Computed values

monoclinic Ti3NbC (C2/m); DFT-r2SCAN; Bader volume averaged over Ti sites 11.9 Å^3; Bader volume averaged over Nb sites 24.9 Å^3; Bader volume averaged over C sites 14.1 Å^3